First-principles data

At the PBEsol ΔSCF on r²SCAN+rVV10 geometries level, a surface Hf atom (bonded to 4 O and 2 F, and to S of the adsorbate; 1.0 Å below the adsorbate-free surface's top heavy atom) beside intact adsorbed H2S on fluorinated monoclinic HfO2(001), with 7.6 bridging F per nm² (coverage 0.95 per nm²) (remark: its lab check passed, but had no case like this; one of several forms of this termination; the surface is metastable, as it has a lower form; its calibration, in a metal, may not carry over; less sure for a transition metal in a compound) shows a Hf 4f7/2 binding energy (referenced to the vacuum level of the adsorbate-free surface, calibrated to one measured line) of 22.21 eV.